Computed values

rev-vdW-DF2 run on WCl5* on Si-terminated tetragonal WSi2(112) with H* preadsorbed at 7.2 nm⁻², supercell area of 1.24 nm² (remark: the layer rearranges into a higher form than its reference, and a lower one may exist) finished: shortest W–Si bond length between adsorbate and surface = 2.68 angstrom, shortest Cl–Si bond length between adsorbate and surface = 2.23 angstrom, longest tungsten-chlorine bond length in the adsorbate = 2.49 angstrom